Computed values

Task: estimate the HSE06 on r²SCAN+rVV10 geometries result for polar orthorhombic (Pca21) HfO2 with Ti on 6.25% of the cation sites ((001) thin film, in-plane biaxial strain -2%, one Hf30Ti2O64 quasirandom supercell, homogeneous ferroelectric switching with the path passing through the tetragonal polymorph) (remark: not checked against measurements).
Answer: ferroelectric switching barrier 86.1 meV per formula unit

Q: What does r²SCAN+rVV10 give for polar orthorhombic (Pca21) Hf0.5Zr0.5O2 with Bi on 12.5% of the cation sites and compensating vacancies on 3.12% of the O sites (stress-free, one quasi-random Hf14Zr14Bi4O62 cell, lowest unconstrained path found for polarization reversal in 32 formula units) (remark: not checked against measurements)?
A: The ferroelectric switching barrier is 26.1 meV per formula unit.

Task: estimate the r²SCAN+rVV10 result for FE o-phase HfO2 (Pca2_1) containing clusters of adjacent substitutional Al atoms (12.5% of cations) and compensating O vacancies (3.12% of O sites) (stress-free Hf28Al4O62 supercell, uniform polarization switching through the Pbcm phase, oxygen passing through the cation planes) (remark: not checked against measurements).
Answer: ferroelectric switching barrier 172.0 meV per formula unit, energy of the switched state relative to the initial state, with the dopant sites unchanged 44.9 meV per formula unit and spontaneous polarization Ps (half the switched charge along c) 82.8 μC/cm2

Q: What does r²SCAN+rVV10 give for polar orthorhombic (Pca21) ZrO2 with Al on 6.25% of the cation sites, Ge on 3.12% of the cation sites and compensating vacancies on 1.56% of the O sites (stress-free, one quasi-random Zr29Al2GeO63 cell, uniform polarization reversal with oxygen crossing the cation planes, through Pbcm) (remark: not checked against measurements; the polar phase is strongly distorted)?
A: The ferroelectric switching barrier is 151.5 meV per formula unit, the energy of the switched state relative to the initial state, with the dopant sites unchanged is 17.2 meV per formula unit and the spontaneous polarization Ps (half the switched charge along c) is 81.8 μC/cm2.

Q: What does DFT-PBEsol give for wurtzite Al0.67Sc0.33N in which Mg replaces 6.25% of the cations and 2.08% of the N sites are left vacant for charge compensation (unstressed, one Al29Sc16Mg3N47 SQS, +P to −P along the lowest unconstrained path located, 48 f.u. switched) (remark: not checked against measurements)?
A: The ferroelectric switching barrier is 36.8 meV per formula unit.

Q: What does HSE06 on r²SCAN+rVV10 geometries give for aluminum-doped HfO2 in the polar Pca2_1 phase, Al on 6.25% of cation sites with compensating V_O on 1.56% of O sites (zero stress, single Hf30Al2O63 SQS, homogeneous polarization switching via Pbcm, O ions crossing the cation planes) (remark: not checked against measurements)?
A: The ferroelectric switching barrier is 183.7 meV per formula unit.

Task: estimate the DFT-r2SCAN result for wurtzite AlN with In on 33.3% of the cation sites ((0001) film at 0% biaxial strain, one quasi-random Al32In16N48 cell, uniform polarization reversal through the layered hexagonal structure) (remark: not checked against measurements).
Answer: ferroelectric switching barrier 519.7 meV per formula unit, energy of the switched state relative to the initial state, with the dopant sites unchanged -0.2 meV per formula unit and spontaneous polarization Ps (half the switched charge along c) 125.3 μC/cm2

Q: What does DFT-PBEsol give for antimony-doped ZrO2 in the polar Pca2_1 phase, Sb on 18.8% of cation sites with compensating V_O on 4.69% of O sites (unstressed, one Zr26Sb6O61 SQS, +P to −P along the lowest unconstrained path located, 32 f.u. switched) (remark: not checked against measurements)?
A: The ferroelectric switching barrier is 67.4 meV per formula unit.

Q: What does DFT-r2SCAN give for yttrium-doped wurtzite Al0.83Sc0.17N (2.08% of cation sites) (cell relaxed to zero stress, single Al39Sc8YN48 SQS, all units switched together via the layered hexagonal phase) (remark: not checked against measurements)?
A: The ferroelectric switching barrier is 161.1 meV per formula unit and the energy of the switched state relative to the initial state, with the dopant sites unchanged is 1.4 meV per formula unit.

Task: estimate the DFT-r2SCAN result for Al,Gd-codoped polar orthorhombic (Pca2_1) ZrO2 with Al on 3.12% and Gd on 3.12% of the cation sites and compensating vacancies on 1.56% of the O sites (0 GPa, one Zr30AlGdO63 quasirandom supercell, spatially uniform +P to −P switching, tetragonal pathway) (remark: not checked against measurements).
Answer: ferroelectric switching barrier 25.8 meV per formula unit, energy of the switched state relative to the initial state, with the dopant sites unchanged 9.2 meV per formula unit and spontaneous polarization Ps (half the switched charge along c) 41.6 μC/cm2

Q: What does DFT-r2SCAN give for Gd,Sc-codoped polar orthorhombic (Pca2_1) ZrO2 with Gd on 6.25% and Sc on 6.25% of the cation sites and compensating vacancies on 3.12% of the O sites (stress-free, one SQS (Zr28Gd2Sc2O62), homogeneous switching, polar layers become spacers and spacers become polar) (remark: not checked against measurements; a more distorted form of the stress-free polar phase is lower)?
A: The ferroelectric switching barrier is 19.7 meV per formula unit, the energy of the switched state relative to the initial state, with the dopant sites unchanged is 14.8 meV per formula unit and the spontaneous polarization Ps (half the switched charge along c) is 39.8 μC/cm2.

Task: estimate the HSE06 on r²SCAN+rVV10 geometries result for polar orthorhombic (Pca21) ZrO2 with Sn on 25% of the cation sites (zero stress, single Zr24Sn8O64 SQS, homogeneous polarization switching via Pbcm, O ions crossing the cation planes) (remark: not checked against measurements).
Answer: ferroelectric switching barrier 184.1 meV per formula unit

Q: What does DFT (LDA) give for polar orthorhombic (Pca21) ZrO2 with Gd on 3.12% of the cation sites, Ga on 3.12% of the cation sites and compensating vacancies on 1.56% of the O sites (stress-free, one quasi-random Zr30GdGaO63 cell, uniform polarization reversal with oxygen crossing the cation planes, through Pbcm) (remark: not checked against measurements)?
A: The ferroelectric switching barrier is 117.0 meV per formula unit, the energy of the switched state relative to the initial state, with the dopant sites unchanged is 3.9 meV per formula unit and the spontaneous polarization Ps (half the switched charge along c) is 68.1 μC/cm2.

Q: What does DFT (LDA) give for polar orthorhombic (Pca21) ZrO2 with Gd on 6.25% of the cation sites and compensating vacancies on 1.56% of the O sites ((111) film at +2% biaxial strain, one quasi-random Zr30Gd2O63 cell, uniform polarization reversal with the polar and spacer layers swapping roles) (remark: not checked against measurements)?
A: The ferroelectric switching barrier is 5.1 meV per formula unit, the energy of the switched state relative to the initial state, with the dopant sites unchanged is -1.9 meV per formula unit and the spontaneous polarization Ps (half the switched charge along c) is 42.1 μC/cm2.

Task: estimate the r²SCAN+rVV10 result for polar orthorhombic (space group No. 29) ZrO2 with Sn on 3.12% of cation sites and uncompensated V_O on 1.56% of the O sublattice (zero stress, single Zr31SnO63 SQS, homogeneous polarization switching via Pbcm, O ions crossing the cation planes) (remark: not checked against measurements).
Answer: ferroelectric switching barrier 121.0 meV per formula unit, energy of the switched state relative to the initial state, with the dopant sites unchanged -0.1 meV per formula unit and spontaneous polarization Ps (half the switched charge along c) 66.0 μC/cm2

Task: estimate the DFT-PBEsol result for polar orthorhombic (Pca21) Hf0.5Zr0.5O2 with Ge on 6.25% of the cation sites (biaxially strained (+1%) (111) film, single Hf15Zr15Ge2O64 SQS, coherent polarization reversal by exchange of the polar and nonpolar spacer layers) (remark: not checked against measurements; another path to the same state is lower).
Answer: ferroelectric switching barrier 46.2 meV per formula unit

Q: What does r²SCAN+rVV10 give for cadmium-doped ZrO2 in the polar Pca2_1 phase, Cd on 3.12% of cation sites with compensating V_O on 1.56% of O sites (stress-free, one SQS (Zr31CdO63), homogeneous switching, polar layers become spacers and spacers become polar) (remark: not checked against measurements)?
A: The ferroelectric switching barrier is 42.1 meV per formula unit, the energy of the switched state relative to the initial state, with the dopant sites unchanged is 16.2 meV per formula unit and the spontaneous polarization Ps (half the switched charge along c) is 50.4 μC/cm2.

Task: estimate the DFT (LDA) result for gadolinium-doped wurtzite AlN (33.3% of cation sites) ((0001) epitaxial film, +1% biaxial strain, alloy modeled by one Al32Gd16N48 SQS, polarization reversal of 48 formula units along the lowest path found without constraints) (remark: not checked against measurements).
Answer: ferroelectric switching barrier 35.4 meV per formula unit

Q: What does HSE06 on r²SCAN+rVV10 geometries give for polar orthorhombic (Pca21) ZrO2 with Ti on 25% of the cation sites (zero stress, single Zr24Ti8O64 SQS, homogeneous polarization switching via Pbcm, O ions crossing the cation planes) (remark: not checked against measurements)?
A: The ferroelectric switching barrier is 136.4 meV per formula unit.

Q: What does DFT (LDA) give for yttrium-doped ZrO2 in the polar Pca2_1 phase, Y on 6.25% of cation sites with compensating V_O on 1.56% of O sites ((001) epitaxial film, biaxial strain of -1%, alloy modelled by one Zr30Y2O63 SQS, spatially uniform switching by oxygen transit through the metal planes, via Pbcm) (remark: not checked against measurements)?
A: The ferroelectric switching barrier is 136.1 meV per formula unit, the energy of the switched state relative to the initial state, with the dopant sites unchanged is 2.0 meV per formula unit and the spontaneous polarization Ps (half the switched charge along c) is 67.3 μC/cm2.

Task: estimate the DFT-r2SCAN result for polar orthorhombic (Pca21) HfO2 with Ti on 12.5% of the cation sites (stress-free, one quasi-random Hf28Ti4O64 cell, uniform polarization reversal with oxygen crossing the cation planes, through Pbcm) (remark: not checked against measurements).
Answer: ferroelectric switching barrier 147.5 meV per formula unit, energy of the switched state relative to the initial state, with the dopant sites unchanged -0.1 meV per formula unit and spontaneous polarization Ps (half the switched charge along c) 72.4 μC/cm2

Q: What does DFT-r2SCAN give for beryllium-doped HfO2 in the polar Pca2_1 phase, Be on 9.38% of cation sites with compensating V_O on 4.69% of O sites (zero stress, single Hf29Be3O61 SQS, homogeneous polarization switching via Pbcm, O ions crossing the cation planes) (remark: not checked against measurements; the polar phase is strongly distorted; a more distorted form of the stress-free polar phase is lower; includes an atom's hop to another site)?
A: The ferroelectric switching barrier is 138.7 meV per formula unit, the energy of the switched state relative to the initial state, with the dopant sites unchanged is 19.3 meV per formula unit and the spontaneous polarization Ps (half the switched charge along c) is 74.6 μC/cm2.

Task: estimate the DFT (LDA) result for magnesium-doped HfO2 in the polar Pca2_1 phase, Mg on 3.12% of cation sites with compensating V_O on 1.56% of O sites ((111) epitaxial film, +3% biaxial strain, alloy modeled by one Hf31MgO63 SQS, polarization reversal of 32 formula units along the lowest path found without constraints) (remark: not checked against measurements).
Answer: ferroelectric switching barrier 15.6 meV per formula unit

Q: What does r²SCAN+rVV10 give for lutetium-doped wurtzite AlN (16.7% of cation sites) (ε = -3% (biaxial), (0001) film, Al40Lu8N48 SQS supercell, collective wurtzite-to-wurtzite inversion via the layered-hexagonal geometry) (remark: not checked against measurements)?
A: The ferroelectric switching barrier is 618.0 meV per formula unit, the energy of the switched state relative to the initial state, with the dopant sites unchanged is 4.6 meV per formula unit and the spontaneous polarization Ps (half the switched charge along c) is 137.9 μC/cm2.